Calculated properties

* rearranged, initially bare monoclinic HfO2(001) surface in which 5.7 O atoms per nm² have each been replaced by 2 Br, removal of one surface atom as HfBr4(g), 1.05 nm² surface cell: HSE06//r2SCAN+rVV10 (remark: not checked against measurements; a rebuilt layer, which a real surface needn't reach; an upper bound) removal energy (at the easiest site found, with any ligands taken from the surface) 1.23 eV
* Al(111) surface carrying 7.3 adsorbed bromine atoms per nm², with no termination before adsorption, removal of one surface atom as AlBr3(g), 0.83 nm² surface cell: rev-vdW-DF2//r2SCAN+rVV10 (remark: not checked against measurements; a rebuilt layer, which a real surface needn't reach; an upper bound) removal energy (at the easiest site found, with any ligands taken from the surface) 1.07 eV
* HF-treated amorphous InGaZnO4 (bare before treatment, 6.0 HF/nm² adsorbed), removal of one surface atom as InF3(g), 1.16 nm² surface cell: r2SCAN+rVV10 (remark: not checked against measurements; a rebuilt layer, which a real surface needn't reach; an upper bound; one patch of a glass that a learned potential made) removal energy (at the easiest site found, with any ligands taken from the surface) 4.99 eV
* (0001)-oriented α-quartz SiO2 taken from a bare surface of siloxane bridges to a loading of 1.4 adsorbed HF per nm², removal of one surface atom as H2O(g), 1.44 nm² surface cell: r2SCAN+rVV10 (remark: not checked against measurements; a rebuilt layer, which a real surface needn't reach; an upper bound) removal energy (at the easiest site found, with any ligands taken from the surface) 5.18 eV
* Si0.5Ge0.5(100)-(2×1), with one Cl on each dimer atom, after adsorbing 6.5 O per nm², removal of one surface atom as SiCl(g), 1.23 nm² cell: HSE06//r2SCAN+rVV10 (remark: not checked against measurements; a rebuilt layer, which a real surface needn't reach; an upper bound; one random arrangement of the alloy) removal energy (at the easiest site found, with any ligands taken from the surface) 4.75 eV
* initially bare RuAl(110), after adsorbing 12.0 F per nm², removal of one surface atom as Ru(g), 1.00 nm² cell: RPBE//r2SCAN+rVV10 (remark: not checked against measurements; a rebuilt layer, which a real surface needn't reach; an upper bound; r2SCAN+rVV10's magnetism here may be an artefact) removal energy (at the easiest site found, with any ligands taken from the surface) 6.82 eV
* initially bare rutile TiO2(110), after adsorbing 3.5 HF per nm², removal of one surface atom as H2O(g), 1.15 nm² cell: r2SCAN+rVV10 (remark: not checked against measurements; a rebuilt layer, which a real surface needn't reach; an upper bound; sensitive to the slab's thickness) removal energy (at the easiest site found, with any ligands taken from the surface) 1.26 eV
* initially bare ZrO2(-111) (monoclinic phase) + 5.3 HBr/nm² adsorbed, removal of one surface atom as ZrBr4(g), 1.33 nm² surface cell: r2SCAN+rVV10 (remark: not checked against measurements; a rebuilt layer, which a real surface needn't reach; an upper bound) removal energy (at the easiest site found, with any ligands taken from the surface) 7.03 eV
* initially bare β-Si3N4(10-10), after adsorbing 4.5 HCl per nm², removal of one surface atom as NH3(g), 1.32 nm² cell: RPBE//r2SCAN+rVV10 (remark: not checked against measurements; a rebuilt layer, which a real surface needn't reach; an upper bound) removal energy (at the easiest site found, with any ligands taken from the surface) 5.53 eV
* Cl-exchanged OH,H-co-terminated Si(100)-(2×1) (one OH and one H per dimer, every OH on the same side of the row) with 3.4 OH per nm² converted to Cl, removal of one surface atom as SiCl(g), 1.18 nm² surface cell: rev-vdW-DF2//r2SCAN+rVV10 (remark: not checked against measurements; an upper bound) removal energy (at the easiest site found, with any ligands taken from the surface) 5.83 eV
* MgO(100), starting from the clean surface, with 5.7 O per nm² each exchanged for 2 Br, removal of one surface atom as MgBr2(g), 1.41 nm² surface cell: HSE06//r2SCAN+rVV10 (remark: not checked against measurements; a rebuilt layer, which a real surface needn't reach; an upper bound) removal energy (at the easiest site found, with any ligands taken from the surface) 1.68 eV
* initially clean bixbyite In2O3(111) with 3.4 O atoms per nm² each replaced by 2 Cl, removal of one surface atom as InCl3(g), 1.78 nm² surface cell: HSE06//r2SCAN+rVV10 (remark: not checked against measurements; a rebuilt layer, which a real surface needn't reach; an upper bound) removal energy (at the easiest site found, with any ligands taken from the surface) 3.19 eV